Calculated properties

ordered Hf0.5Ti0.5WO4 in Cmm2, +0.75% isotropic strain within the (001) plane / LDA / density of states within about 0.4 eV of the Fermi energy 0.438 states/eV per atom
Zr5Ge3 in P63/mcm, +3% uniaxial strain along [0001] / PBE / density of states within about 0.4 eV of the Fermi energy 0.567 states/eV per atom / stress along the uniaxial loading direction (positive for tension) 5.893 GPa
W3Mo5N8 in P-3m1, at 12 GPa / vdW-DF-C09 / density of states within about 0.4 eV of the Fermi energy 0.363 states/eV per atom
Pt5Ni3Ge2Si6 in Pm, +1.2% [100] uniaxial strain / PBE / density of states within about 0.4 eV of the Fermi energy 0.279 states/eV per atom / E(ε) − E(0) 0.843 meV/atom / stress along the uniaxial loading direction (positive for tension) 1.631 GPa
RbVMnO6 in Imma / r2SCAN / density of states within about 0.4 eV of the Fermi energy 0.437 states/eV per atom / spin polarization near EF 91.73 % / largest single-site spin moment (m_max) 1.459 μB
Ir5Ni3Ge4 in Pmm2 / PBEsol / density of states within about 0.4 eV of the Fermi energy 0.581 states/eV per atom
ordered Ta1.5Nb1.5VN4 in P3m1, -0.8% isotropic strain within the (0001) plane / PBEsol / density of states within about 0.4 eV of the Fermi energy 0.126 states/eV per atom / E(ε) − E(0) 3.372 meV/atom / mean in-plane normal stress in the tension-positive convention -6.474 GPa
TaMo3S8 in P-6m2, -0.5% isotropic strain within the (0001) plane / LDA / density of states within about 0.4 eV of the Fermi energy 0.173 states/eV per atom